First-principles data

| Formula | System | Functional | Remark | Result |
|---|---|---|---|---|
| freestanding (101)-oriented HfO$_{2}$ thin film 8 cation layers thick, cut from the ferroelectric orthorhombic Pca2_1 phase | polar axis along c, under -1.5% biaxial strain, 1 OH⁻ adsorbed on the positive surface and 1 H⁺ on the negative surface per 35 Å² cell | PBEsol on r2SCAN+rVV10 geometries | not checked against measurements | surface energy (mean of both faces, relative to the equally strained crystal and free H2O at 0 K) 1.2 J/m2; energy relative to the bulk monoclinic (P21/c) phase without strain and free H2O at 0 K 408.5 meV per cation; energy of the equally strained crystal that it was cut from relative to the bulk monoclinic (P21/c) phase without strain 79.7 meV per cation |
| a free-standing (-111) film of 5 cation layers cut from monoclinic (P21/c) ZrO2 | at +3% biaxial strain, bare | one-shot HSE06 on r2SCAN+rVV10 orbitals and geometries | not checked against measurements | surface energy (mean of both faces, relative to the equally strained crystal) 1.2 J/m2; energy relative to the bulk monoclinic (P21/c) phase without strain 415.9 meV per cation; energy of the equally strained crystal that it was cut from relative to the bulk monoclinic (P21/c) phase without strain 70.1 meV per cation |
| a free-standing (011) film of 8 cation layers cut from monoclinic (P21/c) Hf0.5Zr0.5O2 | Hf and Zr in alternate planes, 2×1 cell, bare | PBEsol on r2SCAN+rVV10 geometries | not checked against measurements | surface energy (mean of both faces) 1.6 J/m2; energy relative to the bulk monoclinic (P21/c) phase 457.1 meV per cation; magnitude of the difference between its faces' vacuum levels 0.00 eV |